- orthorhombic Cd7ZnS2Se4Te2 (space group Imm2, orthorhombic): vdW-DF3-opt1 (remark: doubtful: it includes the strain energy of another functional's geometry) mixing energy relative to Cd4SSe2Te and Zn4SSe2Te in the Amm2 structure 20.46 meV/atom
- orthorhombic CdZn3SSe2Te (space group Ima2, orthorhombic): DFT (LDA) (remark: doubtful: it includes the strain energy of another functional's geometry) mixing energy relative to Cd4SSe2Te and Zn4SSe2Te in the Amm2 structure 12.34 meV/atom